{"formula": "otherwise bare Si(001)-(2×1)", "case": "reaction Al(CH3)2* → AlCH3* + CH3* (decomposition of an adsorbed fragment; the group's CH3 moves to a surface Si atom that is three or more bonds from its site, and its Al atom bonds to a surface Si atom that is two bonds from its site) at the two atoms of one dimer (Si-Al(CH3)2 and Si-CH3), periodic surface cell, 2.36 nm²", "xc": "transition-state theory on r2SCAN+rVV10", "remark": "this method missed its lab check on barriers; a state with two lone dangling bonds may have a lower, spin-polarized form; the reference surface relaxed to a lower form", "log k (base 10, s⁻¹), 400 °C": 10.6, "log k (base 10, s⁻¹), 600 °C": 10.9, "log k (base 10, s⁻¹), 800 °C": 11.1, "log k (base 10, s⁻¹), 1000 °C": 11.3}
{"formula": "OH/H-terminated Ge(100)-(2×1) (one of each per dimer, all OH on one side of the row)", "case": "etch step (*Ge)2(*GeH)Ge(OH) + HBr(g) → (*Ge)2(*GeH)GeBr + H2O(g) (HBr replacing OH), the Ge atom with initial neighbours O 1.80 Å, Ge 2.44 Å, Ge 2.45 Å, Ge 2.52 Å, cleaving its 1.80 Å bond, 1.28 nm² slab cell", "xc": "transition-state theory on r2SCAN+rVV10", "remark": "this method missed its lab check on barriers; a higher saddle may lie on the way; a proton is already shared or passed in the adsorbed state; the saddle covers only a later part of the step", "log10 k (k in s⁻¹, reaction from the adsorbed state, 25 °C)": 9.2, "log10 k (k in s⁻¹, reaction from the adsorbed state, 250 °C)": 10.8, "log10 k (k in s⁻¹, reaction from the adsorbed state, 600 °C)": 11.7}
{"formula": "silanol-terminated alpha-quartz SiO₂ (0001) surface, 9.7 OH nm⁻², all geminal", "case": "etch step (*O)SiF3 + HF(g) + NH3(g) → *OH + NH3(g) + SiF4(g) (HF breaking the last Si-O back bond, with NH3 as the proton's relay; once the site has reacted with 1 HF), 1.44 nm^2 surface supercell", "xc": "transition-state theory on r2SCAN+rVV10", "remark": "this method missed its lab check on barriers; a barrierless path may exist; a lower path may exist; the products lie above the transition state", "log10 of the rate coefficient in s⁻¹ for crossing the activation barrier from an intermediate, 25 °C": -8.0, "log10 of the rate coefficient in s⁻¹ for crossing the activation barrier from an intermediate, 250 °C": 1.5, "log10 of the rate coefficient in s⁻¹ for crossing the activation barrier from an intermediate, 600 °C": 6.5}
{"formula": "W(110) + 0.9 F nm⁻² (terrace)", "case": "etch step *WO2F + *F → WO2F2(g) (the W is an adatom, and takes F from the terrace), 1.13 nm^2 surface supercell", "xc": "transition-state theory on rev-vdW-DF2//r2SCAN+rVV10", "remark": "not checked against measurements; a higher saddle may lie on the way; the products lie above the transition state; the saddle may be that of another motion", "base-10 logarithm of the rate constant over the barrier, in s⁻¹, at 25 °C": 9.5, "base-10 logarithm of the rate constant over the barrier, in s⁻¹, at 250 °C": 10.8, "base-10 logarithm of the rate constant over the barrier, in s⁻¹, at 600 °C": 11.5}
{"formula": "clean GaAs(110)", "case": "reaction TiCl4 → TiCl3* + Cl* (dissociative adsorption), periodic surface cell, 1.35 nm²", "xc": "transition-state theory on rev-vdW-DF2//r2SCAN+rVV10", "remark": "r2SCAN+rVV10 missed its lab check on barriers", "log10 of the surface reaction rate constant in s⁻¹, starting from the adsorbed state, at 100 °C": 10.0, "log10 of the surface reaction rate constant in s⁻¹, starting from the adsorbed state, at 200 °C": 10.6, "log10 of the surface reaction rate constant in s⁻¹, starting from the adsorbed state, at 300 °C": 11.0, "log10 of the surface reaction rate constant in s⁻¹, starting from the adsorbed state, at 400 °C": 11.3}
{"formula": "β-Si₃N₄(0001) surface with 6.0 NH₂ groups and 6.0 NH groups per nm²", "case": "etch step (*N)SnF3 + HF(g) → *NH + SnF4(g) (HF breaking the last Sn-N back bond; once the site has reacted with 2 HF; Sn in place of the reacting Si atom; the site also has a dative bond to *NH; the site also has a dative bond to *NH2), supercell cross-section 1.50 nm²", "xc": "transition-state theory on HSE06-D3(BJ)//r2SCAN+rVV10", "remark": "r2SCAN+rVV10 missed its lab check on barriers; the products lie above the transition state", "log10 k (k in s⁻¹, reaction from the adsorbed state, 25 °C)": -11.7, "log10 k (k in s⁻¹, reaction from the adsorbed state, 250 °C)": -1.2, "log10 k (k in s⁻¹, reaction from the adsorbed state, 600 °C)": 4.4}
{"formula": "LaF3(0001)", "case": "ligand transfer F* + BCl3 → Cl* + BFCl2, which hands Cl to a top La atom (originally bonded to 9 F; already with 2 Cl in place of as many F), 1.33 nm² cell", "xc": "transition-state theory on ωB97M-V//r2SCAN+rVV10", "remark": "r2SCAN+rVV10 missed its lab check on barriers; other bonds change too; the products lie above the transition state; the saddle may be that of another motion", "log10 of the surface reaction rate constant in s⁻¹ at 150 °C, from the adsorbed state": 8.9, "log10 of the surface reaction rate constant in s⁻¹ at 250 °C, from the adsorbed state": 9.5, "log10 of the surface reaction rate constant in s⁻¹ at 350 °C, from the adsorbed state": 10.0}
{"formula": "AlN(10-10), with one NH2 on each top Al and one H on each top N", "case": "reaction N-H* + Ti(OiPr)4 → N-Ti(OiPr)3* + iPrOH (first ligand exchange), 0.93 nm² cell", "xc": "transition-state theory on r2SCAN+rVV10", "remark": "this method missed its lab check on barriers; crowded by its periodic images; the products lie above the transition state", "base-10 logarithm of the forward reaction rate constant (s⁻¹) from the adsorbed complex at 100 °C": 5.2, "base-10 logarithm of the forward reaction rate constant (s⁻¹) from the adsorbed complex at 200 °C": 6.7, "base-10 logarithm of the forward reaction rate constant (s⁻¹) from the adsorbed complex at 300 °C": 7.6, "base-10 logarithm of the forward reaction rate constant (s⁻¹) from the adsorbed complex at 400 °C": 8.3}